Calculated properties

| Crystal | Case | Method | Remark | Result |
|---|---|---|---|---|
| bare Ru(0001) surface | C atom (bonded to H and 2 C; one of 2 alike) of intact adsorbed PhSH, adsorbate coverage of 0.99 per nm² | r²SCAN ΔSCF on r²SCAN+rVV10 geometries | its lab check passed, but had no case like this; at best metastable, as a reacted form is lower | C 1s binding energy (referenced to the Fermi level, calibrated to one measured line) 284.54 eV |
| amorphous SiO2 with a surface Si-CH3 density of 4.1 nm⁻² | C atom (bonded to H, C and N; one of 2 alike) of intact adsorbed 1,3-dimethylimidazol-2-ylidene, adsorbate coverage of 0.69 per nm² | HSE06 ΔSCF on r²SCAN+rVV10 geometries | its lab check passed, but had no case like this; one small patch, and a learned potential made the glass | C 1s BE (vs. E_vac of the adsorbate-free surface, one-point calibration to experiment) 291.47 eV |
| bare Ir(111) surface | C atom (bonded to H and 2 C, and to Ir of the surface; one of 3 alike) of intact adsorbed pyridine, adsorbate coverage of 0.98 per nm² | PBEsol ΔSCF on r²SCAN+rVV10 geometries | its lab check passed, but had no case like this | C 1s binding energy (referenced to the Fermi level, calibrated to one measured line) 284.35 eV |
| bare Mo(110) surface | C atom (bonded to 3 H and Al; one of 2 alike) of intact adsorbed AlMe2Cl, adsorbate coverage of 0.89 per nm² | PBEsol ΔSCF on r²SCAN+rVV10 geometries | its lab check passed, but had no case like this; at best metastable, as a reacted form is lower | C 1s binding energy (referenced to the Fermi level, calibrated to one measured line) 283.55 eV |
| bare Si(100), with buckled dimers (p(2×2)) | C atom (bonded to H, N and 2 C; one of 2 alike) of intact adsorbed SiH3(NiPr2), coverage 0.85 per nm² | HSE06 ΔSCF on r²SCAN+rVV10 geometries | its lab check passed, but had no case like this; at best metastable, as a reacted form is lower | C 1s BE (vs. E_vac of the adsorbate-free surface, one-point calibration to experiment) 291.18 eV |
| bare TiSi2 (001) substrate (C54 phase) | C atom (in C4F3; bonded to F and 2 C) of reacted hexafluorobutadiene (split into C4F3 (on Si and Ti) and 3 × F (on Ti)), adsorbate coverage of 0.64 per nm² | r²SCAN ΔSCF on r²SCAN+rVV10 geometries | its lab check passed, but had no case like this; the thin slab distorts; the surface is metastable, as it has a lower form; other products may be lower | C 1s binding energy (referenced to the Fermi level, calibrated to one measured line) 286.12 eV |
| bare RuAl(110) surface | C atom (in CF; bonded to F, and to Ru of the surface) of reacted CF3 (split into CF (on Ru) and 2 × F (on Al and Ru)), adsorbate coverage of 1.00 per nm² | r²SCAN ΔSCF on r²SCAN+rVV10 geometries | its lab check passed, but had no case like this; other products may be lower | C 1s binding energy (referenced to the Fermi level, calibrated to one measured line) 285.91 eV |
| bare NiAl(110) surface | C atom (bonded to 2 H, C and S) of intact adsorbed EtSH, adsorbate coverage of 1.08 per nm² | PBEsol ΔSCF on r²SCAN+rVV10 geometries | its lab check passed, but had no case like this | C 1s binding energy (referenced to the Fermi level, calibrated to one measured line) 285.34 eV |
| bare 4H-SiC(11-20) | surface C atom (bonded to 3 Si; level with the surface's top heavy atom; one of 8 alike) | PBEsol ΔSCF on r²SCAN+rVV10 geometries | - | C 1s core-electron binding energy (CEBE) relative to vacuum after calibration to a single measured line 287.56 eV; carbon 1s core-electron binding energy shift (ΔCEBE) from the same level in the substrate -0.54 eV |
| OH-terminated amorphous Al2O3 (7.2 OH nm⁻²) | C atom (bonded to 2 H, C and Al; C-C 1.54 Å, C-Al 2.02 Å) of intact adsorbed AlEt3, adsorbate coverage of 0.90 per nm² | r²SCAN ΔSCF on r²SCAN+rVV10 geometries | its lab check passed, but had no case like this; one small patch, and a learned potential made the glass; the surface is metastable, as it has a lower form | C 1s BE (vs. E_vac of the adsorbate-free surface, one-point calibration to experiment) 288.11 eV |
| bare TiN(100) surface | C atom (bonded to H, 2 C and Hf; one of 5 alike) of intact adsorbed HfCp(NMe2)3, adsorbate coverage of 0.86 per nm² | r²SCAN ΔSCF on r²SCAN+rVV10 geometries | its lab check passed, but had no case like this; the hole is probably overscreened in this small cell; a charge-transfer final state, so the main line may lie higher | C 1s binding energy (referenced to the Fermi level, calibrated to one measured line) 285.55 eV |
| hydroxylated monoclinic HfO2(-111), with 2.3 terminal OH and 2.3 bridging OH per nm² | C atom (bonded to 3 H and O; one of 3 alike) of intact adsorbed Si(nPr)(OMe)3, coverage 0.76 per nm² | r²SCAN ΔSCF on r²SCAN+rVV10 geometries | its lab check passed, but had no case like this | C 1s BE (vs. E_vac of the adsorbate-free surface, one-point calibration to experiment) 291.28 eV |
| bare Rh(111) | C atom (bonded to O and 2 C, and to Rh of the surface; C-O 1.40 Å, C-C 1.44 to 1.50 Å, C-surface Rh 2.12 Å) of intact adsorbed acetylacetone (enol), coverage 1.01 per nm² | r²SCAN ΔSCF on r²SCAN+rVV10 geometries | its lab check passed, but had no case like this | C 1s binding energy (referenced to the Fermi level, calibrated to one measured line) 285.71 eV |
| gaseous (hexafluoroacetylacetonato)(vinyltrimethylsilane)copper (Cu(hfac)(vtms)) | C atom (bonded to 2 H, C and Cu), isolated molecule | RPBE ΔSCF on r²SCAN+rVV10 geometries | its lab check passed, but lacked some of these elements | C 1s core-electron binding energy (CEBE) relative to vacuum after calibration to a single measured line 290.53 eV; C 1s core-level shift with respect to C bound to 4 H atoms in gaseous CH4 -0.31 eV |
| bare Al(111) surface | C atom (bonded to 2 C and O) of intact adsorbed acetylacetone (enol), adsorbate coverage of 0.91 per nm² | r²SCAN ΔSCF on r²SCAN+rVV10 geometries | its lab check passed, but had no case like this | C 1s binding energy (referenced to the Fermi level, calibrated to one measured line) 285.71 eV |
| adsorbate-free (100) surface of Si0.5Ge0.5 with p(2×2)-ordered tilted dimers | C atom (in C2H6Al; bonded to 3 H and Al, and to Si of the surface) of reacted AlMe3 (split into C2H6Al (on Ge and Si) and CH3 (on Si)), adsorbate coverage of 0.82 per nm² | HSE06 ΔSCF on r²SCAN+rVV10 geometries | its lab check passed, but had no case like this; one random arrangement of the alloy; other products may be lower | C 1s BE (vs. E_vac of the adsorbate-free surface, one-point calibration to experiment) 289.96 eV |